- Mg2BaP2O8 (space group No. 147), (0001) biaxial strain, ε = -1%: HSE06 theoretical smallest direct gap 6.738 eV, energy relative to the unstrained cell 1.369 meV/atom, mean in-plane stress, positive in tension -1.181 GPa
- CaPtO3 (space group P6322): evGW0@r²SCAN theoretical smallest direct gap 4.936 eV
- Ga4SbAs3 (space group P63mc): B3PW91 theoretical smallest direct gap 1.203 eV [observed: GaAs0.75Sb0.25 (alloy, F-43m): band gap 1.08 eV (film, 300 K, photoemission)]
- ordered InGeTe0.75S0.25 (space group No. 6): evGW0@r²SCAN theoretical smallest direct gap 0.636 eV
- Mg2CdZnTe4 (space group I-42m), -2% biaxial strain in the (001) plane: M08-SO theoretical smallest direct gap 3.665 eV
- CaZrSiGeO7 (space group P1): vdW-DF-C09 theoretical smallest direct gap 4.613 eV
- CdGaSiN3 (space group Cc), on the lattice of ZnGaSiN3: DD-r²SCANH theoretical smallest direct gap 4.667 eV, median energy of the optical transitions 10.72 eV
- SbPOCl8 (space group No. 62), external pressure of 0.5 GPa: HSE06+D3(BJ) theoretical smallest direct gap 3.380 eV